{"formula": "CH3C(CH3)NH adsorbed on Mo(321)", "xc": "optB88-vdW//rev-vdW-DF2", "remark": "the same calculation in rev-vdW-DF2 missed its lab check", "chemisorption or physisorption energy (negative if bound) [eV]": -2.37, "ΔE_form with CH4, NH3 and H2 gases as the energy reference [eV]": 0.71}
{"formula": "AlMeCl2 adsorbed on a free monolayer of MoS2", "case": "coverage 0.72 per nm², intact", "xc": "HSE06-D3//r2SCAN+rVV10", "remark": "not checked against measurements; counts from the monomer, though the vapour can be largely dimers", "E_slab+ads − E_slab − E_ads,free [eV]": -0.95}
{"formula": "SiH4 on β-Si3N4(0001) terminated by 6.0 Si-H plus 6.0 NH per nm²", "case": "coverage 0.67 per nm², intact", "xc": "rev-vdW-DF2//r2SCAN+rVV10", "remark": "not checked against measurements", "E_slab+ads − E_slab − E_ads,free [eV]": -0.21}
{"formula": "Hf(MeCp)2Me(OMe) adsorbed on amorphous SiO2 with 2.1 OSiMe3 and 2.1 OH per nm²", "case": "coverage 0.69 per nm², intact", "xc": "ωB97M-V//r2SCAN+rVV10", "remark": "not checked against measurements; one small patch, and a learned potential made the glass; the surface is metastable, as it has a lower form", "E_slab+ads − E_slab − E_ads,free [eV]": -1.26}
{"formula": "SiH4 on clean monoclinic ZrO2(-111)", "case": "coverage 0.75 per nm², intact", "xc": "ωB97M-V//r2SCAN+rVV10", "remark": "not checked against measurements; at best metastable, as a reacted form is lower in r2SCAN+rVV10", "E_slab+ads − E_slab − E_ads,free [eV]": -0.71}
{"formula": "Rh(hfac)(CO)2 adsorbed on Rh(111)", "case": "hfac: hexafluoroacetylacetonate", "xc": "rev-vdW-DF2", "remark": "this method missed its lab check", "chemisorption or physisorption energy (negative if bound) [eV]": -3.38, "formation energy relative to Rh(s), CH4(g), H2O(g), HF(g) and H2(g) [eV]": 10.71}
{"formula": "C2H4 adsorbed on bare amorphous InGaZnO4", "case": "coverage 0.86 per nm², intact", "xc": "ωB97M-V//r2SCAN+rVV10", "remark": "not checked against measurements; one small patch, and a learned potential made the glass; a bond of the surface opens", "E_slab+ads − E_slab − E_ads,free [eV]": -1.30}
{"formula": "NO on the fully Si–H terminated 4H-SiC(0001) surface", "case": "coverage 1.02 per nm², intact", "xc": "HSE06-D3//r2SCAN+rVV10", "remark": "not checked against measurements; at best metastable, as a reacted form is lower in r2SCAN+rVV10", "E_slab+ads − E_slab − E_ads,free [eV]": -0.10}
{"formula": "N2 adsorbed on the (110) facet of Mo5Si3 with Si as the terminating layer", "xc": "rev-vdW-DF2", "remark": "this method missed its lab check", "chemisorption or physisorption energy (negative if bound) [eV]": -0.49, "formation energy w.r.t. NH3(g) + H2(g) [eV]": 1.20}
{"formula": "MeOH adsorbed on aminated monoclinic HfO2(001), with 3.8 bridging NH2 and 3.8 bridging OH per nm²", "case": "coverage 0.95 per nm², intact", "xc": "r2SCAN+rVV10", "remark": "not checked against measurements; the surface is metastable, as it has a lower form", "E_slab+ads − E_slab − E_ads,free [eV]": -1.04}
{"formula": "SiMe3(NMe2) adsorbed on Si(111), with one CH3 on each top Si atom", "case": "coverage 0.87 per nm², intact", "xc": "RPBE-D3//r2SCAN+rVV10", "remark": "not checked against measurements", "E_slab+ads − E_slab − E_ads,free [eV]": -0.41}
{"formula": "InCl3 on hydroxylated β-Ga2O3(010) (5.8 terminal and 5.8 bridging OH per nm²)", "case": "coverage 0.73 per nm², intact", "xc": "HSE06-D3//r2SCAN+rVV10", "remark": "not checked against measurements; counts from the monomer, though the vapour can be largely dimers", "E_slab+ads − E_slab − E_ads,free [eV]": -2.60}